DFT results

Calculations on the (11-20) surface of InAlSb2 (R3m) (4.5 Å film) with GGA-PBEsol yield an ionisation energy of 4.99 eV.